First-principles data

We ran r2SCAN on an N dangling bond (backed by three Ga) near the interface of Si3N4 on the polar faces of GaN (0.9 Å into the GaN from interface 2, the N face, (000-1), of GaN against Si3N4, total charge +1, reaction: N-H + H on an anion → bare N + H2) (remark: one path at one site in one model; an end point may not be fully relaxed; the path dips below its start; not checked against measurements) and found that its EIS relative to isolated DB⁰ + H2(g) + h⁺ at the GaN VBM is -3.43 eV.